* Tl2PdF3Br (Amm2, #38), sheared by +6.75% between the [001] and [100] axes: GLLB-SC (remark: doubtful: the differences between the cells may be largely numerical noise or rounding) mean electron effective mass 1.39 m_e
* titanite-type CaGe2O5 (C2/c, #15), 4 GPa: MVS mean electron effective mass 0.37 m_e
* NaBaTiBiO6 (F-43m, #216), under biaxial strain of +0.5% in the (001) plane: BLYP (remark: doubtful) mean electron effective mass 0.34 m_e
* GdAlH6 (R-3m, #166): PBEsol+U+SOC mean electron effective mass 0.26 m_e
* Rb2TaNbO6 (Imm2, #44), in the K2TaNbO6 lattice: HSE06 mean electron effective mass 0.47 m_e
* Ta3NbSn2Se12 (P1, #1): HSE12s mean electron effective mass 1.07 m_e
* C5H5N3S (P-1): LDA (remark: doubtful) mean electron effective mass 2.12 m_e
* Ba2SrHgO4 (P2/m, #10): LDA+U mean electron effective mass 0.34 m_e
* TeO2 (C2/c): LDA mean electron effective mass 0.44 m_e
* K3TaSe4 (I-42m, #121): PBEsol mean electron effective mass 1.03 m_e
* Sc3Ag3Te2Se4 (C2/m, #12): PBEsol (remark: doubtful: the gap is so narrow that the bands may be inverted) mean electron effective mass 0.44 m_e
* NaSrHgBi (F-43m, #216), under biaxial strain of -4.5% in the (001) plane, other dimensions fixed: PBEsol+D3(BJ) (remark: doubtful: the gap is so narrow that the bands may be inverted) mean electron effective mass 0.22 m_e
* C10H8Br2Cl2N2Pd (P-1, #2): r²SCAN+D3(BJ)-ATM (remark: doubtful) mean electron effective mass 7.82 m_e
* Cd4GeSiO8 (P2/m, #10), under biaxial strain of +2.4% in the (010) plane: HSE06 mean electron effective mass 0.21 m_e
* C2H9N11O8 (C2/c, #15), 2 GPa: r²SCAN+rVV10 (remark: doubtful) mean electron effective mass 5.20 m_e
* cubic CaSiO3 perovskite, -4.5% [001] uniaxial strain: PBEsol+D3 mean electron effective mass 0.52 m_e
* Zn6S2SeTe3 (P3m1, #156): r²SCAN mean electron effective mass 0.15 m_e
* SrHOBr (P63mc), on the lattice of SrHOCl: PBEsol mean electron effective mass 0.34 m_e
* C10H14O4Pt (P-1, #2): rVV10 (remark: doubtful) mean electron effective mass 2.81 m_e
* higher manganese silicide Mn4Si7, uniaxially strained by +1.6% along [001], zero transverse strain: TM (remark: doubtful) mean electron effective mass 1.87 m_e
* PbCd3S4 (Pm), +2.25% biaxial strain in the (001) plane: TM (remark: doubtful: it relaxed to a cell whose proportions differ from the given one's by over 8%) mean electron effective mass 0.35 m_e
* AtBr2Cl (Cmc2_1, #36): TASK mean electron effective mass 0.77 m_e
* chalcopyrite CuBSe2 (I-42d, #122): PBEsol mean electron effective mass 0.42 m_e
* InBiSe2 (R3m), +0.5% uniaxial strain along [1-100]: rSCAN mean electron effective mass 0.23 m_e
* MgTe (F-43m, #216), 1.5 GPa: WC mean electron effective mass 0.17 m_e
* chalcopyrite CuGaS2, -2% [110] uniaxial strain: GLLB-SC mean electron effective mass 0.18 m_e; vs experiment: unstrained CuGaS2 (I-42d): electron mass = 0.13 m_e (phase-shift-difference)
* InGaSSe, sheet, -0.75% biaxial strain in its plane: r²SCAN mean electron effective mass 0.31 m_e
* Sr2Ca2Sb2Se (I4/mmm, #139): rSCAN mean electron effective mass 0.29 m_e
* MgBi4O8 (P-1, #2): WC mean electron effective mass 0.65 m_e
* Na5CuO2Te (P4/mmm), +2.4% shear strain between [100] and [001]: PBEsol mean electron effective mass 0.47 m_e
* MgAl2O4 (R3m, #160), -3.6% [11-20] uniaxial strain: PBEsol mean electron effective mass 0.41 m_e
* K4Li2AlGaP4 (I222): r²SCAN mean electron effective mass 0.68 m_e